{"compound": "monoclinic zirconia", "space_group": "P2_1/c", "system": "Mn atom occupying a Zr lattice site (MnZr), charge 0, spin 3/2, about C1 symmetry, nucleus: Zr with 7 O at 2.04 to 2.26 Å, 3.12 Å from the atom with the most spin", "method": "r²SCAN on HSE06 geometries", "Voronoi spin population of the atom [electrons]": 0.004}
{"compound": "3C-gallium phosphide", "system": "Zn atom occupying a Ga lattice site adjacent to an interstitial H atom (Zn_Ga–H_i), charge -1, spin 1/2, about Cs symmetry, nucleus: Ga with 4 P at 2.36 Å, 3.89 Å from the atom with the most spin", "method": "DD-PBE0 on HSE06 geometries", "remark": "this charge is never the stable one", "Voronoi spin population of the atom [electrons]": 0.020}